First-principles data

HISS run on CdPb4Te5 (C2/m) finished: calculated VBM–CBM gap = 1.00 eV
HSE06 run on GaIn4Te3Se2 (R-3m), (11-20) face, 4.2 Å film finished: calculated VBM–CBM gap = 0.00 eV
MS-B86bl run on MgAgSn (F-43m), (110) surface, 18.2 Å film finished: calculated VBM–CBM gap = 0.00 eV
HISS run on YHBrI (P6_3mc), 2D form, 3 layers finished: calculated VBM–CBM gap = 4.42 eV
HISS run on LaCsSTe (R3m), (11-20) face, 11.2 Å film finished: calculated VBM–CBM gap = 2.61 eV
AM05 run on NbNa3Se4 (I-43m) finished: calculated VBM–CBM gap = 1.32 eV
HSE06 run on Co3Ti2Ge (P6_3/mmc), (10-10) face, 8.3 Å film finished: calculated VBM–CBM gap = 0.00 eV
r2SCAN run on La2Ni2Ag (P4/mbm) finished: calculated VBM–CBM gap = 0.00 eV
r²SCAN+rVV10+SOC run on Sc6As5Se (C2/m), (010) surface, 17.2 Å film finished: calculated VBM–CBM gap = 0.00 eV
WC run on Al2SiSe (I-42d) finished: calculated VBM–CBM gap = 1.13 eV
GW (G₀W₀@PBEsol) run on Al3Co3Nb2TaLi3 (Imm2) finished: calculated VBM–CBM gap = 0.82 eV
HSE06 run on MoV4 (R-3m), (0001) face, 17.4 Å film finished: calculated VBM–CBM gap = 0.00 eV
BLYP run on IrNiSi (F-43m), (110) surface, 15.4 Å film finished: calculated VBM–CBM gap = 0.00 eV
HSE03 run on TaNbGe (Pnma) finished: calculated VBM–CBM gap = 0.00 eV
LDA+U run on MnCa2Br6 (C2/m) finished: calculated VBM–CBM gap = 3.51 eV
evGW0@r²SCAN run on PtSn2Se4S2 (C2/m) finished: calculated VBM–CBM gap = 1.46 eV